DFT results

[GGA-PBEsol] Ar at the Σ7 [1̄11] symmetric tilt boundary with a (321) boundary plane in bcc Mo, solute concentration at the boundary of 1 atom/0.93 nm² (remark: only its sign in r2SCAN was checked against measurements): Δ(2γ_int) per solute atom in the Rice-Wang model, solute in the as-cleaved position (negative = embrittling) = -4.44 eV